Calculated properties

- cubic Hf3N4 (space group I-43d), Ge substituting for N, 1 in 16: DFT-LDA (remark: doubtful: it includes the strain energy of another functional's geometry) substitutional energy 7.51 eV
- In2Ga2AsSb3 (space group P1), Al_Ga (next to 4 Sb), 1 out of 8: r2SCAN meta-GGA substitutional energy -0.07 eV
- Mg2AgCuSb2 (space group R3m), Mn_Cu, 1 out of 4: PET-OMat-S (machine-learned potential) substitutional energy 0.52 eV
- kesterite-type CZGSe, Al_Zn, 1 out of 4: DFT-LDA substitutional energy -0.01 eV
- HfZrSeTe3 (space group P3m1), As_Te (site 2 of 6), 1 out of 18: PBE+D3(BJ) substitutional energy 0.81 eV
- In3As2Sb (space group P3m1), Ge_Sb, 1 out of 4: DFT (PBE) (remark: doubtful: it includes the strain energy of another functional's geometry) substitutional energy 0.59 eV
- InGa3Se4 (space group P3m1), Cl substituting for Se (site 3 of 4), 1 in 16: PET-OMat-S (machine-learned potential) (remark: doubtful: it includes the strain energy of another functional's geometry) substitutional energy 0.09 eV
- W3MoS4Te4 (space group Pm), P substituting for S (site 2 of 4), 1 in 8: PBE+D3(BJ) substitutional energy 1.11 eV
- Si2CGe (space group R3m), B substituting for Si (3-fold site), 1 in 14: PET-OMat-S (machine-learned potential) substitutional energy 1.16 eV
- TiSnSe4 (space group P2/m), Bi_Se (next to 1 Sn and 2 Ti), 1 out of 16: r2SCAN+D3(BJ) substitutional energy 0.64 eV
- Zn2CdSb2P4 (space group P-42m), Cu_Cd, 1 out of 4: DFT (PBE) substitutional energy 0.62 eV
- Re2MoO9 (space group Cmmm), P substituting for O (site 3 of 4), 1 in 18: WC (remark: doubtful: it includes the strain energy of another functional's geometry) substitutional energy 7.21 eV
- Pb3SSeTe (space group P3m1), P substituting for Te, 1 in 4: DFT (PBE) (remark: doubtful) substitutional energy 1.59 eV
- zinc(II) selenide (ZnSe) (space group I-4m2), Bi_Se, doped at 1 in 16, biaxially strained by -1% in the (001) plane: DFT (PBE) substitutional energy 2.99 eV
- Cs2BaHfS4 (space group P-3m1), K_Ba, 1 out of 4: WC (remark: doubtful: it includes the strain energy of another functional's geometry) substitutional energy 3.11 eV
- InGaAsSb (space group R3m), S substituting for Sb, 1 in 7: DFT (PBE) (remark: doubtful) substitutional energy -0.94 eV
- WMoSi4 (space group P2), Nb_W (site 2 of 3), 1 out of 6: DFT (PBEsol) substitutional energy -0.93 eV
- Cd2SnGeO6 (space group R3), In_Ge, 1 out of 4: DFT (PBEsol) substitutional energy 2.30 eV
- HfSnSi2O8 (space group I-4m2), Sb_Si (site 2 of 2), 1 out of 6: DFT (PBEsol) (remark: doubtful) substitutional energy 6.68 eV
- ZrTi3N4 (space group Cmmm), V substituting for Zr, 1 in 4: PET-OMat-S (machine-learned potential) substitutional energy 1.28 eV
- InCrO2Cl2 (space group Pmm2), Zn substituting for Cr, 1 in 4: rev-vdW-DF2 substitutional energy 0.96 eV
- Cd3SeS2 (space group Imm2), Te_S, 1 out of 10: DFT (PBEsol) (remark: doubtful: it relaxed to a cell whose proportions differ from the given one's by over 8%) substitutional energy 0.68 eV
- Al3P2As (space group P3m1), Sb_P (site 4 of 4), 1 out of 16: LAK (remark: doubtful: it includes the strain energy of another functional's geometry) substitutional energy 1.64 eV
- ZrTi3O8 (space group C222), In_Ti (site 1 of 2), 1 out of 9: MACE-MPA-0 (machine-learned potential) substitutional energy 5.55 eV